Relaxed structures from a DFT study of an ordered monolayer of the aminosilane C15H36N2Si (O-H* + R-SiMe2(NMe2) → O-SiMe2R* + HNMe2, R = 11-aminoundecyl) on 4H-SiC(0001), with one OH on each top Si atom

They can include metastable forms, forms that only their symmetry keeps from distorting, and reference structures, such as a clean host or a free molecule. Many lattices were held, and may come from another functional. Learned potentials proposed many of the starting structures, and made any amorphous part.

A slab (24 C, 12 H, 6 O and 24 Si atoms), relaxed in rev-vdW-DF2 with the first 18 atoms held:
66
Lattice="-5.3259 6.1498 0 -5.3259 -3.0749 0 0 0 48" pbc="T T F"
H -2.663 -1.537 1
H -5.326 0 1
H 0 0 1
H -7.989 1.538 1
H -2.663 1.538 1
H -5.326 3.075 1
C -2.663 -1.538 2.098
C -5.326 0 2.098
C 0 0 2.098
C -7.989 1.537 2.098
C -2.663 1.537 2.098
C -5.326 3.075 2.098
Si -4.438 -1.538 2.729
Si -7.101 0 2.729
Si -1.775 0 2.729
Si -4.438 1.537 2.729
Si -7.101 3.075 2.729
Si -4.438 4.612 2.729
C -4.437 -1.538 4.624
C -7.102 -0.001 4.624
C -1.774 -0.001 4.625
C -4.439 1.536 4.624
C -7.101 3.074 4.624
C -4.438 4.612 4.624
Si -5.324 -3.075 5.26
Si -5.327 -0.001 5.259
Si -7.989 1.537 5.259
Si -2.664 1.536 5.259
Si -5.326 3.074 5.258
Si -7.988 4.612 5.259
C -5.329 -0.003 7.149
C -2.665 1.533 7.149
C -5.326 3.074 7.148
C -7.986 4.61 7.15
C -7.989 1.535 7.151
C -10.648 3.076 7.151
Si -6.217 -1.54 7.792
Si -3.554 -0.006 7.789
Si -6.214 1.537 7.788
Si -8.873 3.074 7.794
Si -3.551 3.071 7.788
Si -6.21 4.614 7.789
C -6.219 -1.541 9.693
C -3.556 -0.011 9.687
C -6.208 1.54 9.688
C -8.868 3.072 9.698
C -3.547 3.069 9.688
C -6.206 4.616 9.688
Si -5.327 -0.003 10.304
Si -7.976 1.531 10.302
Si -2.666 1.525 10.307
Si -10.647 3.075 10.314
Si -5.316 3.082 10.298
Si -7.982 4.609 10.31
O -5.291 -0.012 11.975
O -7.833 1.498 11.967
O -2.637 1.469 11.977
O -5.191 3.108 11.966
O -7.969 4.568 11.977
O -5.34 6.107 11.978
H -5.13 -2.253 12.393
H -2.422 -0.708 12.371
H -6.14 0.301 12.366
H -8.693 1.464 12.438
H -3.519 1.621 12.382
H -6.032 3.336 12.419
